With G₀W₀@HSE06 (with r²SCAN's spin-orbit coupling added), we obtain for PbTiSe3 [Pnma, orthorhombic] (start: HSE06) a min. Eg^dir (G0W0+SOC, HSE06 start) of 0.84 eV and a minimum direct gap minus fundamental gap (G0W0 on HSE06, with spin-orbit coupling) of 0.00 eV.